DFT results

With PW6B95-D3(BJ)//ωB97X-D3(BJ), we obtain for the gas-phase reaction CoCp(CO) + Si(OH)(NH2)3 → CoH(OSi(NH2)3)Cp(CO) (second reactant: a molecular model of a silanol on nitride; surface modeled: silicon nitride) (remark: not checked against measurements) an enthalpic barrier at 298 K from infinitely separated reactants along the singlet reaction path of 101.8 kJ mol⁻¹.
With HSE06 on r2SCAN geometries, we obtain for an O atom (neighbours Ga at 1.91 Å (which has 4 O), In at 2.08 Å (5 O), Zn at 2.19 Å (4 O), In at 2.38 Å (3 O); 2.98 Å from the defect) at an O vacancy holding one H (charge -1; as H on metal; the missing O was bonded to 3 In and 1 Zn; nearest metals In at 2.1 Å, Zn at 2.3 Å, In at 2.5 Å, In at 2.8 Å and Ga at 3.0 Å) in amorphous InGaZnO4 (remark: such values missed their lab check; a learned potential made the glass; it may ionize in a larger cell; metals trap two of the electrons, and in HSE06 such forms are almost never as stable as charge +1; includes a lasting rearrangement of the glass) a ¹⁷O NMR quadrupolar coupling parameter C_Q of 3.70 MHz and a η (EFG) of 0.66.
Calculations on the gas-phase reaction CH2C(OH)CHCO → CH2C(CH)OH + CO with a collision-limit estimate on ωB97M-V//PBE0-D3(BJ) with Lindemann falloff (remark: not checked against measurements; a species has a lower, rearranged form; the products need a change of spin) yield a log10 of the upper-bound first-order rate constant (s⁻¹) at 300 °C under 100 Pa of N2 of -7.8.
With scalar-relativistic r2SCAN, we obtain for an isolated pair of neutral Se and I atoms (lowest electronic state found, classical scattering by the repulsive part of the potential, by centre-of-mass energy) (remark: not checked against measurements) a diffusion cross section at 100 eV of 5.19 Å², a diffusion cross section at 300 eV of 3.21 Å², a diffusion cross section at 1000 eV of 1.77 Å² and a diffusion cross section at 3000 eV of 0.923 Å².
With LAK on r2SCAN geometries, we obtain for a Ga atom (bonded to 4 O; 4.00 Å from the defect) at an O vacancy holding one H (charge -1; as H on metal; the missing O was bonded to 2 In and 1 Ga; nearest metals In at 1.4 Å, In at 1.8 Å, Ga at 2.3 Å, Zn at 3.4 Å and Zn at 3.4 Å) in amorphous mixed oxide of indium, gallium and zinc in the atomic proportions 1:3:2 (remark: such values missed their lab check; a learned potential made the glass; metals trap two of the electrons, and in HSE06 such forms are almost never as stable as charge +1) a ⁷¹Ga quadrupolar coupling constant C_Q of 15.6 MHz.
With r2SCAN+rVV10//rev-vdW-DF2, we obtain for the splitting of surface-bound SiCl3N(C(CH3)(NCH3))(CH3) into surface-bound SiCl2N(C(CH3)(NCH3))(CH3) and one Cl adatom on the NiSi2(111) slab terminated by silicon (remark: not checked against measurements; a lower, chelated state may have been missed) a ΔE_r (each adsorbed species calculated separately) of -1.30 eV.
Calculations on Sr_In in cubic InP [F-43m] with DD-RSH-CAM (remark: this method missed its lab check) yield a maximum stable charge state of 1 e and a lowest charge state that is stable of -1 e.
With r2SCAN+rVV10, we obtain for EtOH adsorbed on hydroxylated monoclinic HfO2(001), with 7.6 bridging OH per nm² (coverage 0.95 per nm², intact) a shortest adsorbate–surface O–Hf distance of 2.35 Å, a shortest hydrogen bond (O-H···O), adsorbate H to acceptor of 1.90 Å, a largest Δd(O-H) on adsorption of 0.026 Å and a largest Δd(C-O) on adsorption of 0.021 Å.
Calculations on the gas-phase reaction Se(NEt2)2 + H2O → Se(NEt2)(OH) + HNEt2 with transition-state theory on CCSD(T)//PBE0-D3(BJ) (remark: not checked against measurements; the barrier from the reactants' complex may be much higher) yield a log10 of the pseudo-first-order rate coefficient (s⁻¹) at 200 °C under 100 Pa of the co-reactant of -12.2, a log10 of the pseudo-first-order rate coefficient (s⁻¹) at 300 °C under 100 Pa of the co-reactant of -9.7 and a log10 of the pseudo-first-order rate coefficient (s⁻¹) at 400 °C under 100 Pa of the co-reactant of -7.9.
Calculations on a Ge atom (in Cl2Ge; bonded to 2 Cl, and to Si of the surface) of reacted GeCl4 (split into Cl2Ge (on Si) and 2 × Cl (on Si)) on pristine p(2×2)-reconstructed Si(100) with buckled dimers (coverage 0.85 per nm²) with r2SCAN+rVV10 (remark: other products may be lower) yield a min. Ge-Cl bond distance of 2.47 Å, a Ge-Cl bond length (max) of 2.54 Å, an adsorbate–surface Ge–Si bond length of 2.49 Å and a vertical distance above the highest heavy atom of the adsorbate-free surface of 2.1 Å.
With r2SCAN + T-matrix and Boltzmann transport, we obtain for Hf_C in 3C-SiC (charge +2, Hf relaxed off the site, like an interstitial beside a vacancy, no free-carrier scattering, 1e20 defects/cm³) (remark: this method missed its lab check on dopants that give free carriers; the defect's scattering is probably a little low; may not be converged in the phonon mesh) a κ_ph at 300 K for a 20 nm phonon-boundary scattering length of 22.9 W/(m·K), a κ_ph at 300 K for a 100 nm phonon-boundary scattering length of 39.3 W/(m·K) and a κ_ph at 300 K for a 1000 nm phonon-boundary scattering length of 53.8 W/(m·K).
With RPBE, we obtain for the (11-27) twin boundary in WC-type TaN (remark: not checked against measurements) a work of separation per unit area of 3.29 J/m^2.